Calculated properties

At the optB86b-vdW on r2SCAN geometries level, vacancy-mediated migration of Co in diniobium nitride (space group P-31m, #162) (on Nb's site, paired with a vacancy of Nb) shows a Co magnetic moment in the lowest-energy configuration of 0.72 μB.

At the optB86b-vdW on r2SCAN geometries level, Co on Al's site in Al3Sc (space group Pm-3m) shows a magnetic moment on the Co atom of 0.0 μB.

According to r²SCAN, substitutional Co solute on the Ag site at a coherent (111) twin boundary in silver (space group Fm-3m, #225) (remark: an electronic state is unsure) has a local magnetic moment on Co in the site adjacent to the fault plane of 2.00 μB and a magnetic moment of the cobalt atom at a site remote from the fault plane of 2.02 μB.

At the PBEsol on r2SCAN geometries level, Co_{Si} in tantalum disilicide (space group P6_222, #180) shows a magnetic moment on the Co atom of 0.0 μB.

According to r²SCAN, vacancy-mediated migration of Co in titanium (space group P6_3/mmc, #194) (on Ti's site, paired with a vacancy of Ti) has a Co magnetic moment in the lowest-energy configuration of 1.52 μB, a defect-induced volume change upon relaxation, lowest-energy state of -12.5 Å^3 and a shortest Co–Ti interatomic distance in the most stable configuration of 2.62 Å.

At the RPBE on r2SCAN geometries level, Co_{W} in tungsten carbide (space group P-6m2, #187) shows a magnetic moment on the Co atom of 0.0 μB.

At the RPBE on r2SCAN geometries level, vacancy-mediated migration of Co in dititanium nitride (space group P4_2/mnm, #136) (on Ti's site, paired with a vacancy of Ti) shows a Co magnetic moment in the lowest-energy configuration of 0.0 μB.

At the optB86b-vdW on r2SCAN geometries level, vacancy-mediated migration of Co in molybdenum monocarbide (space group P-6m2, #187) (on Mo's site, paired with a vacancy of Mo) shows a μ(Co) at the transition state of 0.0 μB.